hybrid DFT (HSE06) gives Rh replacing Si in 4H-carborundum (space group No. 186) (lowest-energy structure taken separately for each charge) (remark: not checked against measurements) a relaxation volume (charge 0) of 5.0 Å³, a slope of the formation energy with tensile biaxial strain in the (001) plane (charge 0) of -66 meV/% and a slope of the formation energy with tensile strain under uniaxial stress along [100] (charge 0) of -26 meV/%.
DFT (PBEsol) predicts that Be replacing Al paired with an Al vacancy in w-aluminium nitride (at the lowest point of the migration energy curve) (remark: the pair may not be bound; a rival form or path lies close; not checked against measurements) has a relaxation volume (charge -4, Fermi level at the valence band top) of 3.4 Å³ and a relaxation volume (charge -4, Fermi level at the conduction band bottom) of -23.0 Å³.
DD-r2SCAN gives Pd on a lattice site in elemental silicon-I (lowest-energy structure taken separately for each charge) (remark: the spin is unsure) a relaxation volume (charge -1, Fermi level at the valence band top) of -2.0 Å³, a relaxation volume (charge -1, Fermi level at the conduction band bottom) of 0.8 Å³, a slope of the formation energy with tensile biaxial strain in the (001) plane (charge -1, Fermi level at the valence band top, minimum over orientations) of -108 meV/%, a slope of the formation energy with tensile biaxial strain in the (001) plane (charge -1, Fermi level at the valence band top, maximum over orientations) of 77 meV/%, a slope of the formation energy with tensile strain under uniaxial stress along [110] (charge -1, Fermi level at the valence band top, minimum over orientations) of -101 meV/% and a slope of the formation energy with tensile strain under uniaxial stress along [110] (charge -1, Fermi level at the valence band top, maximum over orientations) of 36 meV/%.